## tetragonal strontium titanate (I4/mcm, #140), substitutional mercury on the titanium site, charge -2
r2SCAN results
remark: such values missed their lab check, which had only other elements
initial-state Ti 2p binding-energy shift from the perfect crystal (one atom 4.0 Å from the defect's centre): -0.34 eV